We ran DFT (LDA) on VBiCl$_{6}$ (R-3) and found that its net magnetic moment μ is 0.25 μ_B/atom.

We ran DFT-r2SCAN on In₅GaAlN₇ (R3m, no. 160) (-1.5% uniaxial strain along [0001]) and found that its ΔE vs. the undeformed cell is 3.273 meV per atom and its σ (uniaxial, tension positive) is -5.732 GPa.